Simulation summary

| Formula | Symmetry | Functional | Remark | Average electron effective mass [m_e] |
|---|---|---|---|---|
| Ga4Se3S | C2/m, No. 12 | r²SCAN+D3(BJ) | doubtful | 0.21 |
| Cs2NaLiTeSe | I212121, No. 24 | LDA | - | 0.22 |
| Al5As2Sb3 | Cm, No. 8 | GGA-PBEsol | - | 0.36 |
| MgCd2ZnS4 | R3m, No. 160 | r²SCAN | - | 0.20 |
| CsIBr2 | R-3m, No. 166 | vdW-DF3-opt1 | - | 0.67 |
| LaY3Cu4S4Te4 | P1, No. 1 | GGA-PBEsol | - | 0.40 |
| Ti4N4SO | Cm, No. 8 | r²SCAN | - | 1.02 |
| YNbIr2Sb2 | Pmn21, No. 31 | LDA | - | 0.70 |